First-principles data

| Formula | Case | Method | min. d(Ge–Ru), adsorbate Ge to surface Ru [angstrom] |
|---|---|---|---|
| GeH4(ads) on clean Ru(0001) | coverage 0.99 per nm², reacted: split into GeH (on Ru) and 3 × H (on Ru), 3 Ge-H bonds opened | vdW-DF2 | 2.51 |